First-principles data

When Cd(Zn) in LiNbO3-type zinc metagermanate [R3c] (sublattice concentration 1/8) is calculated with PBEsol, the substitution energy E_sub is 1.13 eV.

We ran PET-MAD-S 1.6 (machine-learned potential) on PdRuLaSi₂ [I4̄m2] and found that its elastic tensor component C44 is 75.30 GPa, its Poisson's ratio (Voigt–Reuss–Hill average) is 0.257, its isotropic aggregate VP is 4.968 km/s, its vt (polycrystal) is 2.843 km/s and its Debye temperature ΘD from the average sound velocity is 359.5 K.

We ran HSE06+D3(BJ) on TaHf₄Se₁₀ [P3̄m1] (remark: doubtful: it includes the strain energy of another functional's geometry) and found that its enthalpy of formation is -1.38 eV/atom.

When a neutral Cd-on-Mg antisite (site 2 of 3) in Mg3Cd3S5Se [Pm] (24-atom cell, from the pure elements) is calculated with PBEsol+D3(BJ) (remark: doubtful: it includes the strain energy of another functional's geometry), the defect formation energy is 1.60 eV.

We ran HSE06 on the (001) surface of NbSn [Cmcm] (17.7 Å film) and found that its work function is 3.75 eV.

We ran r²SCAN on a neutral Hf vacancy in Hf3RhCo2Al3 [P31m] (27-atom cell) and found that its mean outward relaxation of the nearest neighbours around the defect is -0.029 Å and its maximum host-atom displacement is 0.432 Å.

When Cu₂Ni₃Co₂Ru [C2/m] is calculated with SevenNet-l3i5 (machine-learned potential), the mean atomic volume is 11.5 A^3/atom.

We ran HSE06 on a (101̄0)-oriented surface of Zn₆Ti₂Sc [P6/mmm] (thickness t = 19.1 Å) and found that its work function is 4.60 eV.